Calculated properties

r2SCAN+rVV10 gives the reaction Ru(chd)(CO)3 → Ru(chd)(CO)2* + CO* (Ru(chd)(CO)3 = tricarbonyl(1,3-cyclohexadiene)ruthenium) at a full inhibitor layer of acetylacetone (enol) (bound by Hacac → C5H7O2* + ½ H2; 3.4 per nm²) on bare TiN(100) slab (1.78 nm² of surface per supercell) (remark: not checked against measurements; from a constrained structure, not a true saddle) a transition-state energy (relative to the separated reactants) of 2.64 eV and a shift of the transition-state energy by the inhibitor (inhibited less uninhibited surface, each at its best site) of 3.57 eV. ωB97M-V//r2SCAN+rVV10 predicts that the reaction FC6H4NH2 → C6H5FN* + H* (by N-H scission, opening one of the surface's Si-N bonds) on non-crystalline Si3N4 with 4.3 surface NH2 and 4.3 surface NH per square nanometer (1.16 nm² of surface per supercell) (remark: r2SCAN+rVV10 missed its lab check on barriers; a lower path may exist; its edge-sharing tetrahedra may be unusually reactive; one patch of a glass that a learned potential made; the slab has a lower form) has a transition-state energy (relative to the separated reactants) of 0.77 eV. rev-vdW-DF2//r2SCAN+rVV10 gives the reaction MoO2Cl2 → MoOCl2* + O* at a full inhibitor layer of pyrrole (bound by pyrrole → C4H4N* + ½ H2; 4.6 per nm²) on bare Mo(110) slab (1.54 nm² of surface per supercell) (remark: not checked against measurements; from a constrained structure, not a true saddle; the inhibitors move aside, over an unknown barrier; the top may be a constrained point on the way into the layer) a transition-state energy (relative to the separated reactants) of -0.30 eV and a shift of the transition-state energy by the inhibitor (inhibited less uninhibited surface, each at its best site) of 4.34 eV. HSE06-D3(BJ)//r2SCAN+rVV10 gives the reaction [C2H5O]* + MoOCl4 → Cl* + [C2H5O]MoOCl3 at a full inhibitor layer of ethanol (bound by EtOH + OH* → C2H5O* + H2O; 5.4 per nm²) on amorphous Al2O3 with 7.2×10¹⁴ OH/cm² (1.11 nm² of surface per supercell) (remark: not checked against measurements; from a constrained structure, not a true saddle; one patch of a glass that a learned potential made; the slab has a lower form) a transition-state energy (relative to the separated reactants) of -0.11 eV and an activation barrier (from the adsorbed state) of 0.41 eV. r2SCAN+rVV10 predicts that the reaction O-H* + Ru(EtCp)2 → O-Ru(EtCp)* + EtCpH (Ru(EtCp)2 = bis(ethylcyclopentadienyl)ruthenium) at a full inhibitor layer of butyltrihydroxysilane (bound by Si(nBu)(OH)3 + H* → SiC4H11O2* + H2O; 2.8 per nm²) on amorphous SiO2 with 4.1×10¹⁴ OH/cm² (1.45 nm² of surface per supercell) (remark: not checked against measurements; from a constrained structure, not a true saddle; one patch of a glass that a learned potential made; the slab has a lower form) has a transition-state energy (relative to the separated reactants) of 2.14 eV and an activation barrier (from the adsorbed state) of 3.02 eV. HSE06-D3(BJ)//r2SCAN+rVV10 gives the reaction O-H* + MoO2Cl2 → O-MoO2Cl* + HCl at a full inhibitor layer of butanethiol (bound by BuSH + OH* → C4H9S* + H2O; 2.7 per nm²) on amorphous TiO2 with 4.1×10¹⁴ OH/cm² (1.46 nm² of surface per supercell) (remark: not checked against measurements; an unconfirmed saddle; one patch of a glass that a learned potential made) a transition-state energy (relative to the separated reactants) of -0.79 eV, an activation barrier (from the adsorbed state) of 0.69 eV and a shift of the transition-state energy by the inhibitor (inhibited less uninhibited surface, each at its best site) of 0.27 eV. r2SCAN+rVV10 gives the reaction O-H* + Hf(NEtMe)4 → O-Hf(NEtMe)3* + HNEtMe (Hf(NEtMe)4 = tetrakis(ethylmethylamido)hafnium) at a full inhibitor layer of (dimethylamino)trimethylsilane (bound by SiMe3(NMe2) + H* → SiC3H9* + C2H7N; 2.5 per nm²) on amorphous HfO2 with 6.7 OH per nm² (1.19 nm² cell) (remark: not checked against measurements; a surface atom is drawn up, over an unknown barrier; from a constrained structure, not a true saddle; one patch of a glass that a learned potential made; the top may be a constrained point on the way into the layer) a transition-state energy (relative to the separated reactants) of 0.68 eV, an activation barrier (from the adsorbed state) of 1.65 eV and a shift of the transition-state energy by the inhibitor (inhibited less uninhibited surface, each at its best site) of 2.83 eV. r2SCAN+rVV10 predicts that the reaction Ru(EtCp)2 → C14H17Ru* + H* (by C-H scission; Ru(EtCp)2 = bis(ethylcyclopentadienyl)ruthenium) at a full inhibitor layer of CF3COOH (bound by CF3COOH → C2O2F3* + ½ H2; 6.3 per nm²), less one molecule per cell, on bare Ru(0001) slab (1.57 nm² of surface per supercell) (remark: not checked against measurements; the inhibitors move aside, over an unknown barrier) has a transition-state energy (relative to the separated reactants) of 1.01 eV, an activation barrier (from the adsorbed state) of 1.95 eV, a shift of the transition-state energy by the inhibitor (inhibited less uninhibited surface, each at its best site) of 3.30 eV and a reaction energy (from the separated reactants to the adsorbed products) of 0.16 eV. r2SCAN+rVV10 predicts that the reaction HfCp(NMe2)3 → C11H22HfN3* + H* (by C-H scission; HfCp(NMe2)3 = (cyclopentadienyl)tris(dimethylamido)hafnium) at a full inhibitor layer of butylphosphonic acid (bound by BuPO3H2 → PC4H10O3* + ½ H2; 5.4 per nm²), less one molecule per cell, on bare Cu(111) slab (1.48 nm² of surface per supercell) (remark: not checked against measurements; a surface atom is drawn up, over an unknown barrier; from a constrained structure, not a true saddle; the inhibitors move aside, over an unknown barrier; the reference layer relaxed to a lower form) has a transition-state energy (relative to the separated reactants) of 2.52 eV, an activation barrier (from the adsorbed state) of 3.11 eV and a shift of the transition-state energy by the inhibitor (inhibited less uninhibited surface, each at its best site) of 3.16 eV. rev-vdW-DF2 on r2SCAN+rVV10 geometries gives the reaction C=C + HF → C(F)-CH of one molecule with one C=C bond in hydrogenated amorphous carbon (a-C:H) with 36% H (modelled as C96H54) (at one 1.37 Å bond picked for a low product, with the attacked C bonded to 1 H and 2 C, and the double bond's other C to 3 C at angles of 108° and 127° to the bond) (remark: barely checked against measurements; the glass is a bond-switching model; probably about 0.2 eV too low, to judge by coupled cluster on molecules) a transition-state energy (relative to the free gas and the empty glass) of 1.98 eV and an activation barrier (from the molecule's lowest state beside the bond) of 2.32 eV. rev-vdW-DF2 on r2SCAN+rVV10 geometries gives the reaction Al-N + H2O → Al-OH + H-N of one molecule with one Al-N bond in vitreous Al3O3N (for cleavage of one typical Al–N bond of length 1.82 Å, Al center bound to 2 O and 2 N, departing N bound to 4 Al, angles at N of 106°, 115° and 127° to the bond) (remark: barely checked against measurements; a learned potential made the glass; other bonds change too; probably about 0.2 eV too low, to judge by coupled cluster on molecules; the search is unsure in glasses with a metal; the attacked bond doesn't fully break) a transition-state energy (relative to the free gas and the empty glass) of 1.96 eV. optB88-vdW//r2SCAN+rVV10 predicts that the reaction [C4H3N]H* + HfCl4 → [C4H3N]HfCl3* + HCl at a full inhibitor layer of pyrrole (bound by pyrrole → C4H4N* + ½ H2; 4.7 per nm²) on bare W(110) (1.48 nm² cell) (remark: not checked against measurements) has a transition-state energy (relative to the separated reactants) of 0.70 eV, an activation barrier (from the adsorbed state) of 1.46 eV and a reaction energy (from the separated reactants to the separated products) of 0.63 eV. rev-vdW-DF2 on r2SCAN+rVV10 geometries gives the reaction Si-O + HF → Si-F + H-O of one molecule with one Si-O bond in vitreous Si2N2O (single typical site: bond length 1.64 Å, Si under attack with 1 O and 3 N neighbors, departing O with 2 Si neighbors and a bond angle of 114°) (remark: barely checked against measurements; a learned potential made the glass; probably about 0.2 eV too low, to judge by coupled cluster on molecules; the attacked bond doesn't fully break) a transition-state energy (relative to the free gas and the empty glass) of 1.77 eV and an activation barrier (from the molecule's lowest state beside the bond) of 1.76 eV. PBE0-D3(BJ) on r2SCAN+rVV10 geometries gives the reaction Hf-O + NH3 → Hf-NH2 + H-O of one molecule with one Hf-O bond in vitreous HfSiO4 (single reaction site chosen for low E_TS and low E_product, 1.97 Å bond, first shell of attacked Hf: 6 O, of leaving O: 2 Hf, θ(Hf–O–Hf) = 107°) (remark: barely checked against measurements; a learned potential made the glass; other bonds change too; probably about 0.2 eV too low, to judge by coupled cluster on molecules; the search is unsure in glasses with a metal; the attacked bond doesn't fully break) a transition-state energy (relative to the free gas and the empty glass) of 0.02 eV. optB88-vdW//r2SCAN+rVV10 gives the reaction [C4H12NSi]* + Ru(tmm)(CO)3 → [C4H12NSi]Ru(tmm)(CO)2* + CO (Ru(tmm)(CO)3 = tricarbonyl(trimethylenemethane)ruthenium) at a full inhibitor layer of bis(dimethylamino)dimethylsilane (bound by SiMe2(NMe2)2 + H* → SiC4H12N* + C2H7N; 1.9 per nm²) on non-crystalline RuO2 skin on Ru(0001) carrying 3.8 OH groups per nm² (native oxide of ruthenium, modelled) (1.57 nm² of surface per supercell) (remark: not checked against measurements; an unconfirmed saddle; its electronic state is in doubt; one patch of a glass that a learned potential made) a transition-state energy (relative to the separated reactants) of 1.27 eV and an activation barrier (from the adsorbed state) of 2.01 eV. rev-vdW-DF2//r2SCAN+rVV10 predicts that the reaction GeCl4 → GeCl3* + Cl* on p(2×2) asymmetric-dimer structure of clean Si(100) (1.18 nm² of surface per supercell) (remark: r2SCAN+rVV10 missed its lab check on barriers; a lower path may exist) has a transition-state energy (relative to the separated reactants) of -0.38 eV. rev-vdW-DF2//r2SCAN+rVV10 gives the reaction O-H* + MoO2Cl2 → O-MoO2Cl* + HCl at a full inhibitor layer of (dimethylamino)trimethylsilane (bound by SiMe3(NMe2) + H* → SiC3H9* + C2H7N; 3.9 per nm²), less one molecule per cell, on amorphous Ta2O5 with 4.7 OH per nm² (1.27 nm² cell) (remark: not checked against measurements; one patch of a glass that a learned potential made; the slab has a lower form) a transition-state energy (relative to the separated reactants) of 0.25 eV, an activation barrier (from the adsorbed state) of 0.85 eV, a shift of the transition-state energy by the inhibitor (inhibited less uninhibited surface, each at its best site) of 1.38 eV, a reaction energy (from the separated reactants to the adsorbed products) of -0.49 eV and a reaction energy (from the separated reactants to the separated products) of -0.18 eV. r2SCAN on r2SCAN+rVV10 geometries gives the reaction Zr-O + H2 → Zr-H + H-O of one molecule with one Zr-O bond in vitreous ZrO2 (single typical site: bond length 2.02 Å, Zr under attack with 7 O neighbors, departing O with 3 Zr neighbors and angles to the bond of 107° and 145°) (remark: barely checked against measurements; a learned potential made the glass; other bonds change too; probably about 0.2 eV too low, to judge by coupled cluster on molecules; the search is unsure in glasses with a metal; the attacked bond doesn't fully break) a transition-state energy (relative to the free gas and the empty glass) of 2.37 eV. rev-vdW-DF2 on r2SCAN+rVV10 geometries gives the reaction Si-O + H2O → Si-OH + H-O of one molecule with one Si-O bond in a-SiO_x with x = 1.75 (simulation cell: Si40O70) (at a typical Si–O–Si linkage of 125°, breaking bond 1.62 Å, target Si bonded to 4 O, leaving O to 2 Si) (remark: barely checked against measurements; the glass is a bond-switching model; probably about 0.2 eV too low, to judge by coupled cluster on molecules; the highest of 2 saddles) a transition-state energy (relative to the free gas and the empty glass) of 1.24 eV and an activation barrier (from the molecule's lowest state beside the bond) of 1.64 eV. r2SCAN+rVV10 gives the reaction MoCl5 → MoCl4* + Cl* at a full inhibitor layer of acetic acid (bound by AcOH → C2H3O2* + ½ H2; 6.8 per nm²) on bare Co(0001) (1.47 nm² cell) (remark: not checked against measurements; from a constrained structure, not a true saddle; the inhibitors move aside, over an unknown barrier) a transition-state energy (relative to the separated reactants) of -0.42 eV. r2SCAN on r2SCAN+rVV10 geometries predicts that the reaction Si-N + HF → Si-F + H-N of one molecule with one Si-N bond in hydrogenated silicon-rich silicon nitride (SRN, a-SiN:H, H atomic fraction 13%) represented by Si52N56H16 (at one reaction site screened for a low transition-state energy, with a 1.75 Å bond, first shell of attacked Si: 3 N and 1 Si, of leaving N: 3 Si at 113° and 116° from that bond) (remark: barely checked against measurements; the glass is a bond-switching model; probably about 0.2 eV too low, to judge by coupled cluster on molecules; the attacked bond doesn't fully break) has a transition-state energy (relative to the free gas and the empty glass) of -0.19 eV and an activation barrier (from the molecule's lowest state beside the bond) of 0.43 eV. PBE0-D3(BJ) on r2SCAN+rVV10 geometries predicts that the reaction Sr-O + H2O → Sr-OH + H-O of one molecule with one Sr-O bond in vitreous SrTiO3 (average of 3 typical bonds) (remark: barely checked against measurements; a learned potential made the glass; probably about 0.2 eV too low, to judge by coupled cluster on molecules; the search is unsure in glasses with a metal; at some sites the attacked bond doesn't fully break; at some sites a higher saddle may lie on the way) has a transition-state energy (relative to the free gas and the empty glass) of 0.15 eV. PBE0-D3(BJ) on r2SCAN+rVV10 geometries predicts that the reaction Si-O + CH3OH → Si-OCH3 + H-O of one molecule with one Si-O bond in low-k organosilicate glass (SiCOH) with a 2:3 CH3:Si ratio (Si27C18O45H54 supercell) (average of 3 typical bonds) (remark: barely checked against measurements; the glass is a bond-switching model; probably about 0.2 eV too low, to judge by coupled cluster on molecules) has a transition-state energy (relative to the free gas and the empty glass) of 1.40 eV and an activation barrier (from the molecule's lowest state beside the bond) of 1.85 eV. optB88-vdW//r2SCAN+rVV10 predicts that the reaction O-H* + MoOCl4 → O-MoOCl3* + HCl on (0001) face of 4H-SiC with a single OH on every outermost silicon (0.98 nm² of surface per supercell) (remark: r2SCAN+rVV10 missed its lab check on barriers; a higher saddle may lie on the way; on the hexagonally stacked one of this polytype's two terraces) has a transition-state energy (relative to the separated reactants) of 0.49 eV.